Calculations on a cobalt dopant on a hafnium site (CoHf) in ordered Hf0.5Zr0.5O2 (P-1, no. 2) (an ordered alloy) with DD-RSH-CAM (remark: less sure for a partly filled d or f shell; this method missed its lab check) yield a transition level above valence band (+2/0) of 1.48 eV, a transition level below conduction band (+2/0) of 5.04 eV, a transition level above valence band (0/-1) of 1.79 eV, a transition level below conduction band (0/-1) of 4.74 eV, a transition level above valence band (-1/-2) of 2.72 eV and a transition level below conduction band (-1/-2) of 3.80 eV.